Calculated properties

DFT (PBEsol) run on alpha-alane (AlH3), at 3 GPa finished: change in volume = -6.726 %
DFT (PBEsol) run on Ga2N3Y (P3m1) finished: formation energy = -0.8 eV per atom
DFT (PBEsol) run on RuNiAl2 (Fm-3m) finished: density of states within about 0.2 eV of the Fermi level = 0.403 states/eV per atom, mean Fermi velocity = 4.492 10⁵ m/s, shear modulus (Hill average) = 92.58 GPa, Young's modulus (Hill average) = 239.9 GPa, elastic constant C11 = 275.8 GPa, elastic constant C12 = 155.9 GPa
PET-OMat-S (machine-learned potential) run on cooperite (PtS), -2% biaxial strain parallel to (001) finished: energy relative to the unstrained cell = 6.183 meV/atom, mean in-plane stress, positive in tension = -2.756 GPa